crystal; system; theory; remark; infrared intensity (per cell, field normal to the surface) [km/mol]
amorphous SiO₂ with a surface OH density of 4.1 nm⁻²; "band of the twist of CH2 bonded to C and N (mixed with the rock of CH3 bonded to C; the lower in wavenumber of 2 such; one mode per cell) at the reacting site before the step (O)2Hf(NEtMe)2* + H2O → (O)2Hf(NEtMe)(OH)* + HNEtMe (earlier: Hf(NEtMe)4 binds at O-H and loses NEtMe as HNEtMe, then the grafted group loses NEtMe as HNEtMe to another O-H), 1.5 nm² cell"; r²SCAN+rVV10; "not checked against measurements; one small patch, and a learned potential made the glass"; 0.1